Computed values

Heusler TiCu<sub>2</sub>Al, (1 1 0) facet, film 8.4 angstroms in thickness
functional: r²SCAN+D3(BJ)
calculated band gap: 0.00 eV

Nb4N5 (space group I4/m), S substituting for N (4-fold site), 1 in 20
functional: DFT (PBEsol)
substitution energy: 1.77 eV

Al4PAsSb2 (space group P3m1), (11-20) surface, 6.2 Å film
functional: HISS
ionization energy: 5.77 eV

Sc<sub>2</sub>BiO (space group #129), (0 0 1) facet, film 8.3 angstroms in thickness
functional: DFT (PBEsol)
surface energy: 0.59 J/m2

MgIn<sub>2</sub>As<sub>2</sub>, (10-10)-cut slab, approximately 10 Å thick, indexed in the ordered unit cell, with Tl on the outermost In sites
functional: DFT (PBEsol)
mean distance to the nearest neighbour: 2.700 Å
height between the outermost atoms: 10.91 Å
distance from a replaced site to the nearest atom of the rest of the film: 2.860 Å

In<sub>4</sub>Ga<sub>3</sub>P<sub>3</sub>As<sub>4</sub> (space group #8), Ti at the In position (Ti<sub>In</sub>) (next to 3 As and 1 P), 1-in-12 replacement
functional: hybrid DFT (HSE06)
substitution energy: -0.19 eV

LiHfRhPb (space group #216)
functional: PBEsol+SOC
volume: 16.7 Å³/atom

Sc<sub>9</sub>HfAl<sub>2</sub> (space group #123), neutral vacancy on the Al sublattice (V<sub>Al</sub>), 24 atoms per supercell
functional: MVS
density of states within about 0.4 eV of the Fermi level: 1.331 states/eV per atom

cubic antiperovskite Fe<sub>3</sub>ZnC, Ga at the Zn position (Ga<sub>Zn</sub>), 1-in-8 replacement
functional: DFT (r2SCAN)
lattice constant a: 3.817 Å
mean distance from the doped site to its 12 nearest neighbours: 2.681 Å
change in volume per atom: -0.041 %

In3Ga2As4Sb (space group R3m)
functional: HISS
calculated gap between filled and empty levels: 0.000 eV

Y6CSe5 (space group C2/m)
functional: r²SCAN+SOC
calculated band gap: 0.00 eV

Ba<sub>2</sub>RuO<sub>2</sub>Se<sub>2</sub> (space group #12), (0 1 0) facet, film 8.0 angstroms in thickness
functional: hybrid DFT (HSE06)
ionization energy: 3.72 eV

Ag3In4Sn (space group P3m1), Pb substituting for In (next to 3 Ag and 9 In), 1 in 16
functional: DFT (LDA)
remark: doubtful: it includes the strain energy of another functional's geometry
substitution energy: 0.30 eV

Zn6TeS5 (space group P31m)
functional: hybrid DFT (HSE06)
calculated band gap: 2.82 eV

Ti<sub>4</sub>Fe<sub>3</sub>RuAl<sub>8</sub> (space group #215)
functional: vdW-DF2
remark: doubtful: the gap is so narrow that the bands may be inverted
mean electron mass: 3.70 m_e

Li<sub>2</sub>LaBiSe<sub>4</sub> (space group #10), neutral vacancy on the Li sublattice (V<sub>Li</sub>) (site 2 of 2), relative to the pure elements, supercell of 32 atoms
functional: MACE-MPA-0 (machine-learned potential)
defect formation energy: 2.23 eV

Zr<sub>4</sub>In<sub>2</sub>N (space group #141), (1 0 1) facet, film 8.7 angstroms in thickness
functional: r²SCAN+D3(BJ)-ATM+SOC
remark: doubtful: it includes the strain energy of another functional's geometry
surface energy: 1.94 J/m2

ZnCN<sub>2</sub> (zinc carbodiimide) (space group #166)
functional: DFT (PBEsol)
elastic constant C33: 412.6 GPa
elastic constant C44: 10.77 GPa
Poisson's ratio (Hill average): 0.377

MoPd6Al (space group P4/mmm), neutral Mo vacancy, 32-atom cell, from the pure elements
functional: OFR2
remark: doubtful: it includes the strain energy of another functional's geometry
defect formation energy: 0.14 eV

Cs<sub>2</sub>InCl<sub>5</sub> (space group #123), Se at the Cl position (Se<sub>Cl</sub>) (6-fold site), 1-in-20 replacement
functional: DFT (PBEsol)
calculated widest gap near the Fermi level: 2.129 eV
calculated gap between filled and empty levels: 0.000 eV

RuNiCu (space group P3m1)
functional: rev-vdW-DF2
density of states within about 0.4 eV of the Fermi level: 1.192 states/eV per atom

KSnH (space group #11)
functional: DFT (r2SCAN)
lattice constant a: 5.440 Å
lattice constant b: 4.621 Å
lattice constant c: 7.136 Å
density: 3.176 g/cm³
mean distance to the nearest neighbour: 2.108 Å
β of the conventional cell: 112.2 °

CaY2In9 (space group P4/mmm), Mg substituting for In (site 1 of 4), 1 in 18
functional: MACE-MPA-0 (machine-learned potential)
substitution energy: 0.11 eV

CoAl<sub>3</sub> (space group #194), (0001) facet, film 3.7 angstroms in thickness
functional: r²SCAN+SOC
density of states within about 0.2 eV of the Fermi level: 0.658 states/eV per atom
largest spin moment on one atom: 0.617 μB
largest orbital moment on one atom, in size: 0.011 μB